{"compound": "amorphous InGaZnO4 of low density (4.75 g/cm³)", "system": "Ga atom (with a share of the trapped electrons; neighbours O at 1.84, 1.87 and 1.90 Å; nearest metal In at 2.61 Å; 1.88 Å from the defect) at an O vacancy (charge 0; the missing O was bonded to 2 In and 1 Ga; nearest metals In at 1.5 Å, Ga at 1.9 Å, Zn at 3.0 Å, In at 3.1 Å and Ga at 3.4 Å)", "method": "HSE06 on r2SCAN geometries", "remark": "such values missed their lab check; a learned potential made the glass; includes a lasting rearrangement of the glass", "C_Q(⁷¹Ga) [MHz]": 10.3, "EFG asymmetry parameter η": 0.73}